r2SCAN+rVV10 predicts that the ligand transfer F* + CCl4 → Cl* + CFCl3, which hands Cl to a top Sc atom (originally bonded to 5 F) on ScF3(100) at its fivefold site (1.62 nm² cell) has a Cl-Sc distance of the newly formed bond in the product of 2.66 angstrom.